Compound; Symmetry; Method; CBM effective mass [mₑ]
Cd4HgSe5; I-4; mBJ; 0.15
CdSnSeTe; P63mc; LDA; 0.20